RPBE on r2SCAN+rVV10 geometries gives a ferroelectric Pca2_1 Hf0.5Zr0.5O2(001) film sandwiched between W(110) electrodes under short-circuit conditions (8 cation planes thick, ordered alloy, bcc W strained to fit the film, abrupt single-domain model, polarization counted from cubic fluorite, with 1/2 O removed for each outermost cation at its top interface, polarized away from the top interface) (remark: the same calculation in HSE06 missed its lab check) an n-type Schottky barrier with polarisation pointing away from the interface of 1.44 eV, an electron SBH at the interface on the head side of the polarization vector of 1.71 eV, a hole Schottky barrier height with polarization pointing away from the interface of 2.73 eV and a hole injection barrier at the electrode to which the polarization points of 2.45 eV.

PBEsol on r2SCAN+rVV10 geometries predicts that a ferroelectric Pca2_1 Hf0.5Zr0.5O2(001) film sandwiched between Mo(110) electrodes under short-circuit conditions (8 cation planes thick, ordered alloy, bcc Mo strained to fit the film, abrupt single-domain model, polarization counted from cubic fluorite, with Nb in place of all the outermost cations and 1/2 O added for each outermost cation at its top interface, polarized away from the top interface) (remark: the same calculation in HSE06 missed its lab check) has an n-type Schottky barrier with polarisation pointing away from the interface of 1.80 eV, an electron SBH at the interface on the head side of the polarization vector of 1.22 eV, a hole Schottky barrier height with polarization pointing away from the interface of 2.24 eV and a hole injection barrier at the electrode to which the polarization points of 2.82 eV.

PBEsol with a finer k-mesh on r2SCAN+rVV10 geometries gives a shorted capacitor of wurtzite AlN (0001) between Nb(110) electrodes (8 cation planes thick, bcc Nb strained to fit the film, abrupt single-domain model) (remark: the same calculation in HSE06 missed its lab check) an n-type Schottky barrier with polarisation pointing away from the interface of 1.78 eV, an electron SBH at the interface on the head side of the polarization vector of 2.25 eV, a hole Schottky barrier height with polarization pointing away from the interface of 2.46 eV and a hole injection barrier at the electrode to which the polarization points of 1.99 eV.

HSE06 band edges on the r2SCAN+rVV10 line-up gives (0001)-oriented wurtzite-type AlN between B-terminated TiB2(0001) electrodes at zero bias (idealized single-domain stack with sharp interfaces, film of 8 cation planes, its in-plane lattice imposed on TiB2 (AlB2 prototype)) (remark: this method missed its lab check) an n-type Schottky barrier with polarisation pointing away from the interface of 2.14 eV, an electron SBH at the interface on the head side of the polarization vector of 3.36 eV, a hole Schottky barrier height with polarization pointing away from the interface of 3.56 eV and a hole injection barrier at the electrode to which the polarization points of 2.34 eV.

PBEsol on r2SCAN+rVV10 geometries gives a ferroelectric Pca2_1 Hf0.5Zr0.5O2(111) film sandwiched between Ru(0001) electrodes under short-circuit conditions (6 cation planes thick, ordered alloy, hcp Ru strained to fit the film, abrupt single-domain model, polarization counted from cubic fluorite, with 1/2 O removed and 1/2 N added for each outermost cation at its top interface, polarized away from the top interface) (remark: the same calculation in HSE06 missed its lab check) an n-type Schottky barrier with polarisation pointing away from the interface of 1.44 eV, an electron SBH at the interface on the head side of the polarization vector of 1.76 eV, a hole Schottky barrier height with polarization pointing away from the interface of 2.58 eV and a hole injection barrier at the electrode to which the polarization points of 2.26 eV.

LDA on r2SCAN+rVV10 geometries gives an MFM capacitor at 0 V (ferroelectric: Pca21 HfO2 (111), both electrodes: Ir (111)) (6-cation-layer monodomain film, abrupt interfaces, face-centered cubic iridium strained to match, cubic fluorite as the polarization reference) (remark: the same calculation in HSE06 missed its lab check) an n-type Schottky barrier with polarisation pointing away from the interface of 2.03 eV, an electron SBH at the interface on the head side of the polarization vector of 2.16 eV, a hole Schottky barrier height with polarization pointing away from the interface of 2.23 eV and a hole injection barrier at the electrode to which the polarization points of 2.11 eV.

HSE06 band edges on the r2SCAN+rVV10 line-up gives a capacitor at V = 0 (film: wurtzite AlN (0001), both electrodes: HfN (111) with Hf termination) (MFM stack with abrupt interfaces, single-domain FE of 8 cation layers, rock-salt-phase HfN strained to the FE lattice) (remark: this method missed its lab check) an n-type Schottky barrier with polarisation pointing away from the interface of 0.75 eV, an electron SBH at the interface on the head side of the polarization vector of 2.39 eV, a hole Schottky barrier height with polarization pointing away from the interface of 4.96 eV and a hole injection barrier at the electrode to which the polarization points of 3.32 eV.

RPBE on r2SCAN+rVV10 geometries predicts that tetragonal (P4mm) PbTiO3(001) sandwiched between short-circuited Pt(001) electrodes (17 cation planes thick, ending in TiO2, fcc Pt strained to fit the film, abrupt single-domain model, with Zr in place of all the outermost cations at its top interface, polarized away from the top interface) (remark: the same calculation in HSE06 missed its lab check) has an n-type Schottky barrier with polarisation pointing away from the interface of 0.42 eV, an electron SBH at the interface on the head side of the polarization vector of 0.39 eV, a hole Schottky barrier height with polarization pointing away from the interface of 1.36 eV and a hole injection barrier at the electrode to which the polarization points of 1.39 eV.

RPBE on r2SCAN+rVV10 geometries gives tetragonal-phase (P4mm) BaTiO3(001) with RuO2-terminated SrRuO3(001) top and bottom contacts shorted together (tFE = 17 cation layers, BaO-terminated, film strain εxx = εyy = -2%, cubic perovskite SrRuO3 strained to the FE lattice, sharp interfaces, single domain) (remark: the same calculation in HSE06 missed its lab check; sensitive to spin; carriers spilled into the film in r2SCAN+rVV10, so barriers and fields reflect a pinned band edge, not the interface) an n-type Schottky barrier with polarisation pointing away from the interface of 1.06 eV, an electron SBH at the interface on the head side of the polarization vector of -0.15 eV, a hole Schottky barrier height with polarization pointing away from the interface of 0.87 eV and a hole injection barrier at the electrode to which the polarization points of 2.08 eV.

LDA on r2SCAN+rVV10 geometries gives tetragonal (P4mm) PbTiO3(001) sandwiched between short-circuited V(001) electrodes (16 cation planes thick, ending in TiO2 below and PbO above, bcc V strained to fit the film, abrupt single-domain model, polarized toward the top interface) (remark: the same calculation in HSE06 missed its lab check; the electrode is strained by up to 7.9%; carriers spilled into the film in r2SCAN+rVV10, so barriers and fields reflect a pinned band edge, not the interface) an n-type Schottky barrier with polarisation pointing away from the interface of -0.07 eV, an electron SBH at the interface on the head side of the polarization vector of 0.01 eV, a hole Schottky barrier height with polarization pointing away from the interface of 1.73 eV and a hole injection barrier at the electrode to which the polarization points of 1.66 eV.

r2SCAN+rVV10 predicts that an MFM capacitor at V = 0 (film: Pca21 Hf0.5Zr0.5O2 (001), both electrodes: TiN (111) with Ti termination) (8 cation layers thick, ordered alloy, rock-salt TiN strained to match the film, abrupt interfaces, single domain, polarization referenced to cubic fluorite, 1/6 extra O per outermost cation at the top interface, polarization pointing toward that interface) (remark: the same calculation in HSE06 missed its lab check; sensitive to spin) has an n-type Schottky barrier with polarisation pointing away from the interface of 0.87 eV, an electron SBH at the interface on the head side of the polarization vector of 0.85 eV, a hole Schottky barrier height with polarization pointing away from the interface of 3.72 eV and a hole injection barrier at the electrode to which the polarization points of 3.75 eV.

self-consistent HSE06 on r2SCAN+rVV10 geometries predicts that a ferroelectric Pca2_1 HfO2(001) film sandwiched between Al(111) electrodes under short-circuit conditions (8-cation-layer monodomain film, abrupt interfaces, face-centered cubic aluminum strained to match, cubic fluorite as the polarization reference) (remark: the same calculation in HSE06 missed its lab check; the electrode is strained by up to 7.3%; a hybrid is unreliable in the metal) has an n-type Schottky barrier with polarisation pointing away from the interface of 2.09 eV, an electron SBH at the interface on the head side of the polarization vector of 2.17 eV, a hole Schottky barrier height with polarization pointing away from the interface of 4.03 eV and a hole injection barrier at the electrode to which the polarization points of 3.96 eV.

LDA on r2SCAN+rVV10 geometries predicts that a wurtzite Al0.75Sc0.25N(0001) capacitor with short-circuited Cr(111) electrodes (single-domain ordered alloy film of 8 cation planes, less abundant cation in zigzag chains, atomically sharp contacts to bcc chromium strained to the film) (remark: the same calculation in HSE06 missed its lab check; the electrode is strained by up to 7.1%; an electrode reconstructed; sensitive to spin) has an n-type Schottky barrier with polarisation pointing away from the interface of 1.33 eV, an electron SBH at the interface on the head side of the polarization vector of 1.37 eV, a hole Schottky barrier height with polarization pointing away from the interface of 2.11 eV and a hole injection barrier at the electrode to which the polarization points of 2.08 eV.

LDA on r2SCAN+rVV10 geometries gives tetragonal-phase (P4mm) PbTiO3(001) with SrO-terminated SrRuO3(001) top and bottom contacts shorted together (17 cation planes thick, ending in TiO2, cubic perovskite SrRuO3 strained to fit the film, abrupt single-domain model, with Sn in place of all the outermost cations at its top interface, polarized toward the top interface) (remark: the same calculation in HSE06 missed its lab check; sensitive to spin; a band edge is near the Fermi level in r2SCAN+rVV10, so carriers may spill into the film) an n-type Schottky barrier with polarisation pointing away from the interface of 0.94 eV, an electron SBH at the interface on the head side of the polarization vector of -0.22 eV, a hole Schottky barrier height with polarization pointing away from the interface of 0.56 eV and a hole injection barrier at the electrode to which the polarization points of 1.72 eV.

PBEsol with a finer k-mesh on r2SCAN+rVV10 geometries gives a VN(001)/P4mm-BaTiO3(001)/VN(001) capacitor under short-circuit boundary conditions (17 cation planes thick, ending in BaO, rock-salt VN strained to fit the film, abrupt single-domain model) (remark: the same calculation in HSE06 missed its lab check; carriers spilled into the film in r2SCAN+rVV10, so barriers and fields reflect a pinned band edge, not the interface) an n-type Schottky barrier with polarisation pointing away from the interface of -0.43 eV, an electron SBH at the interface on the head side of the polarization vector of 0.13 eV, a hole Schottky barrier height with polarization pointing away from the interface of 2.26 eV and a hole injection barrier at the electrode to which the polarization points of 1.70 eV.

LDA on r2SCAN+rVV10 geometries gives a shorted capacitor of wurtzite Al0.67Sc0.33N (0001) between Al(111) electrodes (8 cation planes thick, ordered alloy with zigzag chains of the rarer cation, fcc Al strained to fit the film, abrupt single-domain model, with 1 N added for each outermost cation at its top interface, polarized toward the top interface) (remark: the same calculation in HSE06 missed its lab check; an electrode reconstructed; a band edge is near the Fermi level in r2SCAN+rVV10, so carriers may spill into the film) an n-type Schottky barrier with polarisation pointing away from the interface of 0.47 eV, an electron SBH at the interface on the head side of the polarization vector of -0.15 eV, a hole Schottky barrier height with polarization pointing away from the interface of 2.16 eV and a hole injection barrier at the electrode to which the polarization points of 2.78 eV.

LDA on r2SCAN+rVV10 geometries gives a wurtzite-phase AlN(0001) film with top and bottom CoAl(110) electrodes shorted together (idealized single-domain stack with sharp interfaces, film of 8 cation planes, its in-plane lattice imposed on CoAl (CsCl prototype)) (remark: the same calculation in HSE06 missed its lab check) an n-type Schottky barrier with polarisation pointing away from the interface of 2.18 eV, an electron SBH at the interface on the head side of the polarization vector of 2.62 eV, a hole Schottky barrier height with polarization pointing away from the interface of 2.16 eV and a hole injection barrier at the electrode to which the polarization points of 1.72 eV.

LDA on r2SCAN+rVV10 geometries gives a shorted capacitor of wurtzite AlN (0001) between N-ended WN(0001) electrodes (8 cation planes thick, NiAs-type WN strained to fit the film, abrupt single-domain model) (remark: the same calculation in HSE06 missed its lab check; an electrode reconstructed; sensitive to spin) an n-type Schottky barrier with polarisation pointing away from the interface of 3.53 eV, an electron SBH at the interface on the head side of the polarization vector of 3.61 eV, a hole Schottky barrier height with polarization pointing away from the interface of 0.79 eV and a hole injection barrier at the electrode to which the polarization points of 0.71 eV.

HSE06 band edges on the r2SCAN+rVV10 line-up gives an MFM capacitor at V = 0 (film: Pca21 ZrO2 (111), both electrodes: WN (0001) with N termination) (monodomain ferroelectric 6 cation layers thick, NiAs-phase WN strained to be commensurate with it, sharp interfaces, zero of polarization at cubic fluorite) (remark: this method missed its lab check; an electrode reconstructed) an n-type Schottky barrier with polarisation pointing away from the interface of 4.06 eV, an electron SBH at the interface on the head side of the polarization vector of 3.15 eV, a hole Schottky barrier height with polarization pointing away from the interface of 1.37 eV and a hole injection barrier at the electrode to which the polarization points of 2.29 eV.

PBEsol on r2SCAN+rVV10 geometries gives a wurtzite AlN(0001) capacitor with short-circuited Rh(110) electrodes (8-cation-layer film, fcc Rh electrodes strained to the film's lattice, monodomain, sharp interfaces) (remark: the same calculation in HSE06 missed its lab check) an n-type Schottky barrier with polarisation pointing away from the interface of 3.04 eV, an electron SBH at the interface on the head side of the polarization vector of 2.10 eV, a hole Schottky barrier height with polarization pointing away from the interface of 1.15 eV and a hole injection barrier at the electrode to which the polarization points of 2.09 eV.

HSE06 band edges on the r2SCAN+rVV10 line-up gives a wurtzite-phase AlN(0001) film with top and bottom WSi2(110) electrodes shorted together (8 cation planes thick, tetragonal WSi2 strained to fit the film, abrupt single-domain model) (remark: this method missed its lab check; an electrode reconstructed) an n-type Schottky barrier with polarisation pointing away from the interface of 2.78 eV, an electron SBH at the interface on the head side of the polarization vector of 3.10 eV, a hole Schottky barrier height with polarization pointing away from the interface of 2.90 eV and a hole injection barrier at the electrode to which the polarization points of 2.58 eV.

spin-polarized r2SCAN+rVV10 on geometries relaxed without spin gives a VN(001)/P4mm-KNbO3(001)/VN(001) capacitor under short-circuit boundary conditions (17 cation planes thick, ending in NbO2, rock-salt VN strained to fit the film, abrupt single-domain model) (remark: the same calculation in HSE06 missed its lab check; sensitive to the k-mesh; carriers spilled into the film in r2SCAN+rVV10, so barriers and fields reflect a pinned band edge, not the interface) an n-type Schottky barrier with polarisation pointing away from the interface of -0.34 eV, an electron SBH at the interface on the head side of the polarization vector of -0.36 eV, a hole Schottky barrier height with polarization pointing away from the interface of 2.32 eV and a hole injection barrier at the electrode to which the polarization points of 2.34 eV.

TASK on r2SCAN+rVV10 geometries predicts that a wurtzite AlN(0001) capacitor with short-circuited Pt(111) electrodes (10-cation-layer film, fcc Pt electrodes strained to the film's lattice, monodomain, sharp interfaces) (remark: the same calculation in HSE06 missed its lab check; an electrode reconstructed) has an n-type Schottky barrier with polarisation pointing away from the interface of 4.37 eV, an electron SBH at the interface on the head side of the polarization vector of 4.43 eV, a hole Schottky barrier height with polarization pointing away from the interface of 1.64 eV and a hole injection barrier at the electrode to which the polarization points of 1.59 eV.

LDA on r2SCAN+rVV10 geometries gives a shorted capacitor of polar (Pca21) HfO2 (001) between Si-ended MoSi2(001) electrodes (8 cation planes thick, tetragonal MoSi2 strained to fit the film, abrupt single-domain model, polarization counted from cubic fluorite) (remark: the same calculation in HSE06 missed its lab check) an n-type Schottky barrier with polarisation pointing away from the interface of 1.56 eV, an electron SBH at the interface on the head side of the polarization vector of 2.17 eV, a hole Schottky barrier height with polarization pointing away from the interface of 2.81 eV and a hole injection barrier at the electrode to which the polarization points of 2.19 eV.